When monoclinic NiIrCl5 [C2/m, #12] is calculated with r2SCAN+U+rVV10, the formation energy per atom is -0.83 eV per atom. When Cu4MoO5 [P21] is calculated with r2SCAN meta-GGA, the formation energy per atom is -1.11 eV per atom. We ran r2SCAN meta-GGA on SrAl3Ge2 [R-3m] and found that its formation energy per atom is -0.29 eV per atom. We ran r2SCAN meta-GGA on trigonal GeSi3O8 [P3_221, #154] and found that its formation energy per atom is -2.70 eV per atom.